Computed values

Q: What does PET-OMAD-S (machine-learned potential) give for open-framework elemental silicon (Si24)?
A: The Debye temperature (elastic) is 532.6 K.
Experiment gives Si (phase not stated) a Debye temperature of 625 K (100 to 300 K, calorimetric, chosen to fit specific heat at 100-300 K).

Task: estimate the PBEsol result for anti-La2O3-type Mg3Sb2 (+1% biaxial strain in the (11-20) plane).
Answer: wavenumber of the lowest-lying optical phonon at the Brillouin zone centre (negative if imaginary) 73.86 cm^-1

Q: What does PBE give for ZrNb3O8 in C222?
A: The electronic DOS in a window of about ±0.4 eV centered on the Fermi energy is 0.383 states/eV per atom.

Q: What does LDA give for SnSi3O8 in C2/m?
A: The computed minimum vertical band gap is 3.045 eV.

Q: What does PBEsol give for Cd3MnAs2I2 in P3m1 (spins alternating (10-10) planes)?
A: The max. atomic spin moment ms is 4.139 μB and the energy difference ΔE with respect to the ferromagnetically initialised state is -17.40 meV per Mn atom.

Task: estimate the PBE result for K4ZnBiAs in R3m (-1% biaxial strain in the (10-10) plane).
Answer: strain energy per atom 0.784 meV per atom and mean biaxial stress (tension positive) -0.305 GPa

Q: What does PET-OMat-S (machine-learned potential) give for Ag2Ni3P in R-3m?
A: The V/N is 13.1 Å³ per atom.

Task: estimate the PET-OMat-S (machine-learned potential) result for CoNi2Pd in I-4m2.
Answer: bulk modulus K 172 GPa